the reaction Al(N(CH3)2)3* → Al(N(CH3)2)2* + N(CH3)2* on Al/Ni-terminated NiAl(110) precovered with 2.4 dmap per nm² (1.64 nm² cell, dmap: 1-dimethylamino-2-propoxide) was studied in harmonic transition-state theory on RPBE//rev-vdW-DF2 (remark: the layer has a lower arrangement that the search missed; the surface itself rearranges; the layer rearranges into a higher form than its reference, and a lower one may exist; any barrier to entering the layer is left out; may be too fast, as any rise to the separated fragments isn't counted), where its log10 of the reactive sticking probability at 300 °C, assuming no blocking by the layer equals -27.8.
Within harmonic transition-state theory on rev-vdW-DF2, the dissociation of adsorbed Ni(PF$_3$)$_4$ into adsorbed Ni(PF$_3$)$_3$ and PF$_3$ on the Al-terminated Ni$_2$Al$_3$(10$\bar{1}$1) surface (remark: this method missed its lab check on barriers; an adsorbate has partly split; only an estimate, as no saddle converged) is found to have a common logarithm of the rate constant of the back reaction in s⁻¹ per site, at 300 °C and unit coverages of -14.2.
Within transition-state theory with Eckart tunneling on ωB97M-V//ωB97X-D3(BJ), the gas-phase oxidative addition TaHCp2 + HF → TaH2Cp2F (remark: this method missed its lab check on rates; needs a change of spin, so may be far slower; overstated, as the saddle lies below the reactants; may be far slower at low pressure; a path in another spin may be far faster; strong spin-orbit coupling is left out) is found to have a log10 of the per-collision reaction probability for the singlet pathway at 100 °C in the high-pressure limit of -3.1, a log10 of the per-collision reaction probability for the singlet pathway at 200 °C in the high-pressure limit of -3.4, a log10 of the per-collision reaction probability for the singlet pathway at 300 °C in the high-pressure limit of -3.6 and a log10 of the per-collision reaction probability for the singlet pathway at 400 °C in the high-pressure limit of -3.7.
Within rev-vdW-DF2, a bilayer of WSiGeN4 (N-Ge-N-W-N-Si-N from the bottom) on MoSi2N4 in AbBcBbA BaAcAaB stacking (bottom-up stacking notation, uppercase anions, strained into a commensurate 1×1 cell) (remark: not checked against measurements) is found to have a computed energy gap of 1.47 eV.
Within r²SCAN, a Zn atom (bonded to 3 O and 1 H; to 4 O without the defect; 1.94 Å from the defect) at an O vacancy holding one H (charge +1; as H on metal; the missing O was bonded to 2 Ga and 1 Zn; nearest metals Ga at 1.8 Å, Zn at 2.1 Å, Ga at 2.8 Å, Zn at 2.9 Å and Ga at 3.2 Å) in a-Ga-Zn-O (cation ratio Ga:Zn = 1:1) (remark: not checked against measurements; a learned potential made the glass; without the cell's charged background, about 0.2 eV higher per unit of positive charge; with the core hole its sign may differ) is found to have an initial-state contribution to the Zn 1s binding energy shift from the average over Zn atoms in the defect-free film of 0.94 eV and an initial-state contribution to the Zn 1s binding energy shift, referenced to the same atom with no defect present of 0.76 eV.
Within r²SCAN on HSE06 geometries, Mn on Ga's site next to Sc on Ga's site in wurtzite GaN (space group P63mc) (charge +1, spin 3/2, about Cs symmetry, nucleus: Mn with 4 N at 1.85 to 1.96 Å, part of the defect and with the most spin) (remark: transition-metal guests' couplings missed their lab check; the orbital term is left out, and may be large) is found to have an isotropic hyperfine constant a of ⁵⁵Mn of -69.4 MHz and a ⁵⁵Mn anisotropic hyperfine coupling b (A∥ = a + 2b) of 26.7 MHz.
Within optB88-vdW//rev-vdW-DF2, Ru(acac)2(CO)2 adsorbed on Al-terminated RuAl(100) precovered with 2.5 CH3 per nm² (1.61 nm² cell, acac: acetylacetonate) (remark: the same calculation in rev-vdW-DF2 missed its lab check on clean surfaces) is found to have a ΔE$_{ads}$ (negative for stable adsorption) of -4.84 eV and a change in adsorbate binding energy from the clean surface (positive = weakened, negative = strengthened) of 0.02 eV.
The rearranged defect that started as N on the Al site in orthorhombic Al$_3$Ni$_5$ (space group Cmmm) (initial position: Al(4j), a < b setting) was studied in RPBE (remark: not checked against measurements; a host atom left its site as it relaxed), where its formation energy relative to the most stable N site in the extreme Ni-rich limit, where a native defect has zero formation energy equals 0.81 eV, its formation energy relative to the most stable N site in the extreme Al-rich limit, where a native defect has zero formation energy equals 1.35 eV and its formation energy relative to the most stable N site, at the midpoint of the chemical potential range equals 1.08 eV.